| formula | case | functional | remark | substitution energy (W taken from solid W, Si returned to solid Si) [eV] |
|---|---|---|---|---|
| W substituting for one Si atom at a depth of 4.6 Å in Si/Ti-terminated C54-TiSi₂(131) | indices refer to a cell with a < b < c | RPBE on rescaled rev-vdW-DF2 geometries | the same calculation in rev-vdW-DF2 missed its lab check on pure metals | 1.96 |